Calculated properties

Crystal, System, Method, Remark, (+2/+1) charge transition level above the VBM of Si0.5Ge0.5 [eV], (+2/0) charge transition level above the VBM of Si0.5Ge0.5 [eV], (+1/0) charge transition level above the VBM of Si0.5Ge0.5 [eV]
O vacancy with added 2 F near the interface of SiO2 on Si0.5Ge0.5(001) strained to Si, "depth in Si0.5Ge0.5 = 0.3 Å, relative to interface 1", HISS, one site in one model; one charge is only metastable; the same calculation in HSE06 missed its lab check, -0.14, -0.81, -1.49